Na₂ZnSnS₄ (I4̄2m, no. 121) was studied in HSE06, where its energy of formation equals -0.88 eV/atom.